Calculated properties

## tetragonal In₄Pt₄Ba (space group P4₂/nmc)
r2SCAN meta-GGA results
atomic volume: 22.8 Å^3/atom

## rhombohedral Ti₄CN₃ (space group R3̄m), (0001) face
the study of adsorption in the RPA (on RPBE's orbitals and structures) results
RPA site-preference energy of CO (top minus best other site): 0.70 eV

## LaAgBi2 (space group P4/nmm), neutral Bi vacancy, Bi-rich
r2SCAN+rVV10 results
E_f: 1.15 eV

## cubic ZnY₃N (space group Pm3̄m)
r2SCAN meta-GGA results
elastic shear modulus: 66 GPa
Young's modulus E: 159 GPa

## ZnBeGe2N4 (space group I-4), interstitial B
r2SCAN meta-GGA results
remark: with the framework broken
binding energy of an extra boron atom to the host lattice: -4.54 eV

## CuAlOTe (space group P4/nmm)
r2SCAN meta-GGA results
largest site-resolved magnetic moment: 0.07 Bohr magnetons
magnetic polarization J: 0.09 T
magnitude of the spin polarization at the Fermi level: 37 %

## orthorhombic LiRb₂PO₄ (space group Cmc2₁)
r2SCAN+rVV10 results
net magnetization: 0.00 μB per atom

## monoclinic Sc₃S₄ (space group C2/m), (101) face
r2SCAN meta-GGA results
surface energy σ: 0.63 J/m^2